At the r2SCAN+rVV10 shifted to the HSE06 gap level, C14H11F2N3S (space group P-1) shows a direct-transition absorption onset at α = 1 × 10⁴ cm⁻¹ of 4.32 eV, a theoretical absorption onset relative to the band gap of 0.03 eV, a direct-transition absorption onset at α = 10 × 10⁴ cm⁻¹ of 4.32 eV, an α_direct at λ = 589 nm of 0.00 per μm and an ideal PCE at 0.5 μm absorber thickness (direct transitions only) of 0.0 %.
At the r2SCAN shifted to the HSE06 gap level, TiZnAc2O6 (space group P4mm) shows a direct-transition absorption onset at α = 1 × 10⁴ cm⁻¹ of 4.63 eV, a theoretical absorption onset relative to the band gap of 1.01 eV, a direct-transition absorption onset at α = 10 × 10⁴ cm⁻¹ of 5.04 eV, an α_direct at λ = 589 nm of 0.00 per μm and an ideal PCE at 0.5 μm absorber thickness (direct transitions only) of 0.0 %.
At the r2SCAN+U shifted to the HSE06 gap level, Cs2Fe2O9P2 (space group P-1) shows a direct-transition absorption onset at α = 1 × 10⁴ cm⁻¹ of 4.35 eV, a theoretical absorption onset relative to the band gap of 0.01 eV, a direct-transition absorption onset at α = 10 × 10⁴ cm⁻¹ of 4.65 eV, an α_direct at λ = 589 nm of 0.00 per μm and an ideal PCE at 0.5 μm absorber thickness (direct transitions only) of 0.0 %.
According to r2SCAN+rVV10 shifted to the HSE06 gap, PuPb2RbBr8 (space group P2/m) has a direct-transition absorption onset at α = 1 × 10⁴ cm⁻¹ of 3.90 eV, a theoretical absorption onset relative to the band gap of 0.61 eV, a direct-transition absorption onset at α = 10 × 10⁴ cm⁻¹ of 5.39 eV, an α_direct at λ = 589 nm of 0.00 per μm and an ideal PCE at 0.5 μm absorber thickness (direct transitions only) of 0.2 %.
At the r2SCAN+rVV10 shifted to the HSE06 gap level, Ga2PbBr8 (space group C2/m) shows a direct-transition absorption onset at α = 1 × 10⁴ cm⁻¹ of 4.39 eV, a theoretical absorption onset relative to the band gap of 0.25 eV, a direct-transition absorption onset at α = 10 × 10⁴ cm⁻¹ of 4.68 eV, an α_direct at λ = 589 nm of 0.00 per μm and an ideal PCE at 0.5 μm absorber thickness (direct transitions only) of 0.0 %.
At the r2SCAN shifted to the HSE06 gap level, K3SeO4F (space group I4/mcm) shows a direct-transition absorption onset at α = 1 × 10⁴ cm⁻¹ of 6.66 eV, a theoretical absorption onset relative to the band gap of 0.45 eV, a direct-transition absorption onset at α = 10 × 10⁴ cm⁻¹ of 7.52 eV, an α_direct at λ = 589 nm of 0.00 per μm and an ideal PCE at 0.5 μm absorber thickness (direct transitions only) of 0.0 %.
According to r2SCAN shifted to the HSE06 gap, Fr2TiTe3O12 (space group R-3m) has a direct-transition absorption onset at α = 1 × 10⁴ cm⁻¹ of 3.83 eV, a theoretical absorption onset relative to the band gap of 0.56 eV, a direct-transition absorption onset at α = 10 × 10⁴ cm⁻¹ of 4.19 eV, an α_direct at λ = 589 nm of 0.00 per μm and an ideal PCE at 0.5 μm absorber thickness (direct transitions only) of 0.2 %.
According to r2SCAN+rVV10 shifted to the HSE06 gap, mercury(I) bromide (space group I4/mmm) has a direct-transition absorption onset at α = 1 × 10⁴ cm⁻¹ of 3.42 eV, a theoretical absorption onset relative to the band gap of 0.68 eV, a direct-transition absorption onset at α = 10 × 10⁴ cm⁻¹ of 3.46 eV, an α_direct at λ = 589 nm of 0.00 per μm and an ideal PCE at 0.5 μm absorber thickness (direct transitions only) of 1.2 %.
At the r2SCAN shifted to the HSE06 gap level, TaInMg2O6 (space group R3) shows a direct-transition absorption onset at α = 1 × 10⁴ cm⁻¹ of 5.79 eV, a theoretical absorption onset relative to the band gap of 0.26 eV, a direct-transition absorption onset at α = 10 × 10⁴ cm⁻¹ of 5.98 eV, an α_direct at λ = 589 nm of 0.00 per μm and an ideal PCE at 0.5 μm absorber thickness (direct transitions only) of 0.0 %.
At the r2SCAN shifted to the HSE06 gap level, Pr4Si3S12 (space group R3c) (remark: 4f levels left out) shows a direct-transition absorption onset at α = 1 × 10⁴ cm⁻¹ of 3.34 eV, a theoretical absorption onset relative to the band gap of 0.35 eV, a direct-transition absorption onset at α = 10 × 10⁴ cm⁻¹ of 3.92 eV, an α_direct at λ = 589 nm of 0.00 per μm and an ideal PCE at 0.5 μm absorber thickness (direct transitions only) of 2.1 %.
At the r2SCAN shifted to the HSE06 gap level, BaZrP2O8 (space group P-3) shows a direct-transition absorption onset at α = 1 × 10⁴ cm⁻¹ of 6.28 eV, a theoretical absorption onset relative to the band gap of 0.03 eV, a direct-transition absorption onset at α = 10 × 10⁴ cm⁻¹ of 6.37 eV, an α_direct at λ = 589 nm of 0.00 per μm and an ideal PCE at 0.5 μm absorber thickness (direct transitions only) of 0.0 %.
At the r2SCAN shifted to the HSE06 gap level, calcium metagermanate (space group C2/c) shows a direct-transition absorption onset at α = 1 × 10⁴ cm⁻¹ of 5.48 eV, a theoretical absorption onset relative to the band gap of 0.34 eV, a direct-transition absorption onset at α = 10 × 10⁴ cm⁻¹ of 6.19 eV, an α_direct at λ = 589 nm of 0.00 per μm and an ideal PCE at 0.5 μm absorber thickness (direct transitions only) of 0.0 %.